Simulation summary

reconstructed amorphous SiO2 with free OH after addition of HF at 5.5 per nm², recoil ejection of SiF2(OH) from the surface, COM kick to SiF2(OH) along the outward normal, E_recoil = 14.24 eV, 1 Si-O bond to slab, group's Si at depth 1.40 Å from topmost atom, A_cell = 1.45 nm², T = 0 K, one run
functional: r²SCAN molecular dynamics
remark: a learned potential made the glass
kinetic energy of the SiF2(OH) along the normal (at 10.3 fs): 12.20 eV
kinetic energy of the SiF2(OH) along the normal (at 19.3 fs): 9.72 eV
kinetic energy of the SiF2(OH) along the normal (at 31.3 fs): 6.78 eV
kinetic energy of the SiF2(OH) along the normal (at 44.8 fs): 4.21 eV
kinetic energy of the SiF2(OH) along the normal (at 62.8 fs): 2.11 eV
kinetic energy of the SiF2(OH) along the normal (at 91.3 fs): 0.98 eV